Sc2AsBi [R-3m, #166] by r²SCAN → heat of formation -1.21 eV per atom
Fe4MnCoPt4Ni2 [P4mm, #99], m/n superlattice, m = 2, n = 2 by MACE-MPA-0 (machine-learned potential) → heat of formation -0.13 eV per atom
Ti6SnPb [Pm-3, #200], m/n superlattice, m = 1, n = 1 by rMS-RPBEl → density of states within about 0.4 eV of the Fermi energy 1.450 states/eV per atom
Pt2NiGa [I4/mmm, #139] by GGA-PBEsol → bulk elastic modulus 232 GPa
ordered InSe0.5S0.5 [P4/mmm, #123], m/n superlattice, m = 3, n = 3 by HSE → density of states within about 0.4 eV of the Fermi energy 0.387 states/eV per atom
TaMnFe [Imma] by PET-OMat-S (machine-learned potential) → heat of formation -0.23 eV per atom
InGaV2O8 [P2, #3], m/n superlattice, m = 1, n = 1 by WC → theoretical electronic band gap 1.63 eV
CsRbHfF4Br2 [P2/m, #10], m/n superlattice, m = 2, n = 2 by r²SCAN → theoretical electronic band gap 5.51 eV
argutite (GeO2) by HSE (remark: doubtful: two programs disagree under PBEsol) → bulk elastic modulus 254 GPa; vs experimental value: bulk modulus 265 GPa (rutile, single crystal, isothermal, K' assumed 4, diamond anvil cell XRD)
HfCoB3 [Cmcm, #63] by DFT-LDA → density of states within about 0.4 eV of the Fermi energy 0.260 states/eV per atom
Cu2SiGeAs2S2 [R3m, #160], m/n superlattice, m = 2, n = 2 by GGA-PBEsol → density of states within about 0.4 eV of the Fermi energy 0.092 states/eV per atom
Y2ScGaC [P4/mmm] by RPA@r2SCAN (remark: doubtful: it includes the strain energy of another functional's geometry) → heat of formation -0.65 eV per atom
rock-salt InSe by r²SCAN → length of lattice vector a 5.861 Å, density 6.392 g/cm^3, average distance from each atom to its closest neighbor 2.931 Å, average nearest-neighbor distance around Se (CN = 6) 2.931 Å; vs experimental value: InSe (phase not stated): density 5.55 g/cm³
TaMoRhCu5 [Amm2, #38], m/n superlattice, m = 1, n = 1 by r²SCAN → density of states within about 0.4 eV of the Fermi energy 0.724 states/eV per atom
rutile SnO2 [P42/mnm, #136] by RPA@r2SCAN → heat of formation -1.93 eV per atom; vs experimental value: formation enthalpy -577.6 kJ/mol, or -1.995 eV/atom (tetragonal, 298.15 K)
Ni2Ga2Al [P-3m1] by GGA-PBEsol → density of states within about 0.4 eV of the Fermi energy 0.279 states/eV per atom